| formula | space group | case | theory | remark | result |
|---|---|---|---|---|---|
| Ti3TaMn2 | P4/mmm | (101) slab, 11.3 Å film | DFT-PBEsol | - | WF 3.83 eV |
| SiGe | C2 | neutral Ge vacancy (site 3 of 3), 30-atom cell | GFN1-xTB (tight binding) | - | calculated energy of the lowest unoccupied state relative to the highest occupied state 0.000 eV |
| Ca3CuRhO6 | C2/c | - | DFT-PBEsol | - | length of lattice vector a 8.971 angstrom; b 9.175 angstrom; unit-cell parameter c 6.356 angstrom |
| Hf3Ru2Ga | P4/mmm | - | HISS | - | calculated bandgap 0.00 eV |
| Ta3V3Si2Ge | P-6 | - | DFT-PBEsol | - | V/N 14.5 A^3/atom |
| K3F2Br | Immm | - | DFT-HSE06 | - | calculated largest gap near EF 5.840 eV; calculated energy of the lowest unoccupied state relative to the highest occupied state 5.840 eV |
| Sc5GaTe4 | I4/m | neutral vacancy on the Te sublattice, 30-atom cell, from the pure elements | DFT-HSE06 | doubtful: it includes the strain energy of another functional's geometry | energy of formation 3.90 eV |
| Sc4Pt2CuCd | C2/m | - | DFT-HSE06 | - | density of states within about 0.4 eV of the Fermi energy 0.469 states/eV per atom |
| Cu3AsS4 | I-42m | - | r²SCAN+rVV10 | - | density of states within about 0.4 eV of the Fermi energy 0.167 states/eV per atom |
| Fe9Al2Ga | P-3m1 | - | SevenNet-l3i5 (machine-learned potential) | - | E_form -0.25 eV atom⁻¹ |
| SrAuP | I4_1md | (100) slab, 6.4 Å film | DFT-r2SCAN | doubtful | density of states within about 0.2 eV of the Fermi energy 0.373 states/eV per atom |
| Pd2Te2SeS | - | substitutional B on the Se site in a sheet, 1 in 4 | r²SCAN+D3(BJ) | - | ΔE_sub 2.74 eV |
| Pd20Zn3Cd | I4/mmm | - | DFT-r2SCAN | - | V/N 14.9 A^3/atom |
| MgY2CoO6 | R-3 | - | vdW-DF2 | - | calculated bandgap 0.00 eV |
| SrIrCoSi2 | I-4m2 | (100) slab, 6.0 Å film | optB88-vdW | doubtful: it includes the strain energy of another functional's geometry | specific surface energy 1.76 J/m2 |
| CoCrAs2 | Pmn2_1 | (100) slab, 6.9 Å film | DFT (LDA) | - | magnetic moment per atom 0.57 Bohr magnetons per atom |
| SrPdIn | Pnma | (001) slab, 16.9 Å film | DFT-r2SCAN | - | average nearest-neighbour interatomic distance 2.916 angstrom; geometric slab thickness excluding atomic radii 16.04 angstrom; separation of the closest pair of atoms 2.701 angstrom |
| YAlSi2 | P-3m1 | (10-11) slab, 13.5 Å film | DFT-r2SCAN | - | average nearest-neighbour interatomic distance 2.562 angstrom; geometric slab thickness excluding atomic radii 12.89 angstrom; separation of the closest pair of atoms 2.370 angstrom |
| WAlO4 | C2/m | substitutional Ta on the Al site, 1 in 6 | DFT-HSE06 | - | calculated largest gap near EF 1.741 eV; calculated energy of the lowest unoccupied state relative to the highest occupied state 0.000 eV |
| Sc4NS | C2/m | substitutional C on the S site, 1 in 6 | DFT-PBEsol | - | ΔE_sub 2.40 eV |
| NiSe2 | I4_1/amd | - | HISS | - | density of states within about 0.4 eV of the Fermi energy 0.218 states/eV per atom |
| InAlPSb | Cc | (010) slab, 8.5 Å film | HISS+SOC | - | EA 3.78 eV |
| YTi2Rh2 | I4/mmm | (100) slab, 6.3 Å film | DFT-HSE06 | - | calculated bandgap 0.00 eV |
| BaCa2P2 | P-3m1 | (10-11) slab, 7.2 Å film | DFT-PBEsol | - | calculated minimum vertical band gap 1.632 eV |